We ran HSE06 on SnPb3F12 (space group P4/mmm) and found that its SnF3–PbF3 mixing energy (Fm-3m endmembers as reference) is -118.9 meV atom⁻¹.